rev-vdW-DF2 run on bare Co(0001) substrate, ordered monolayer of the thiol C11H22S (R-SH → RS* + ½ H2, R = undec-10-enyl), molecular coverage 3.81 nm⁻², 1 per periodic cell (remark: this kind of calculation missed its lab check; such tilts were far too large) finished: tilt of the tails from the surface normal = 48 degrees
rev-vdW-DF2 run on bare W(110), ordered monolayer of the carboxylic acid C8H8O2 (R-COOH → RCOO* + ½ H2, R = benzyl), 3.54 molecules per nm², 1 per cell (remark: this kind of calculation missed its lab check; such tilts were far too large) finished: tilt of the tails from the surface normal = 72 degrees
rev-vdW-DF2 run on bare Al(111) substrate, ordered monolayer of the sulfonic acid C10H5F17O3S (R-SO3H → RSO3* + ½ H2, R = 1H,1H,2H,2H-perfluorodecyl), molecular coverage 2.42 nm⁻², 1 per periodic cell (remark: this kind of calculation missed its lab check; such tilts were far too large) finished: tilt of the tails from the surface normal = 57 degrees
rev-vdW-DF2 run on pristine RuAl(110), ordered monolayer of the phosphonic acid C11H25O3P (R-PO(OH)2 → RPO3H* + ½ H2, R = undecyl), molecular coverage 3.99 nm⁻², 1 per periodic cell (remark: this kind of calculation missed its lab check; r2SCAN+rVV10's magnetism here may be an artefact; such tilts were far too large) finished: tilt of the tails from the surface normal = 48 degrees
rev-vdW-DF2 run on bare Au(111) substrate, ordered monolayer of the carboxylic acid C7H5F9O2 (R-COOH → RCOO* + ½ H2, R = 1H,1H,2H,2H-perfluorohexyl), molecular coverage 3.43 nm⁻², 1 per periodic cell (remark: this kind of calculation missed its lab check; such tilts were far too large; without the herringbone reconstruction) finished: tilt of the tails from the surface normal = 40 degrees
rev-vdW-DF2 run on bare Ni(111) substrate, ordered monolayer of the carboxylic acid C13H23F3O2 (R-COOH → RCOO* + ½ H2, R = 12,12,12-trifluorododecyl), molecular coverage 4.81 nm⁻², 1 per periodic cell (remark: this kind of calculation missed its lab check; such tilts were far too large) finished: tilt of the tails from the surface normal = 33 degrees